DFT results

r2SCAN+rVV10 run on β-Si3N4(0001) with 6.0 NH2 and 6.0 NH per nm², reaction N-H* + Ta(NtBu)(NMe2)3 → N-Ta(NtBu)(NMe2)2* + HNMe2 (first ligand exchange), 1.50 nm² cell (remark: charges from the smooth valence density) finished: effective Bader charge at the TS geometry of the H atom taking part in the reaction = 0.48 e, effective Bader charge at the TS geometry of the Ta atom taking part in the reaction = 2.49 e
r2SCAN+rVV10 run on amorphous SiO₂ with a surface OH density of 4.1 nm⁻², reaction O-H* + O-Ga(OH)2* → (O)2Ga(OH)* + H2O (condensation; following O-H* + GaMe3 → O-GaMe2* + CH4 and then O-GaMe2* + H2O → O-GaMe(OH)* + CH4 and then O-GaMe(OH)* + H2O → O-Ga(OH)2* + CH4; the grafted Ga is bonded to one O and one OH of the surface), 1.45 nm² cell (remark: one patch of a glass that a learned potential made; charges from the smooth valence density) finished: effective Bader charge at the TS geometry of the H atom taking part in the reaction = 0.65 e, effective Bader charge at the TS geometry of the Ga atom taking part in the reaction = 1.94 e